CaPb2I6 in R-3 / vdW-DF-cx / crystal density 5.45 g/cm^3
NaCaPt2P2 in Pmc21 / DFT (r2SCAN) / crystal density 7.27 g/cm^3 / cohesive energy E_c 4.54 eV per atom / electronic DOS g(E_F) 0.32 per eV per atom
LiNiO2 in I41/amd / r2SCAN+U+rVV10 / crystal density 4.91 g/cm^3 [measured: LiNiO2 (layered, R-3m): density = 4.7 g/cm³]
Cu2MnS2 in P-3m1 / r2SCAN+rVV10 / crystal density 5.40 g/cm^3 / cohesive energy E_c 4.10 eV per atom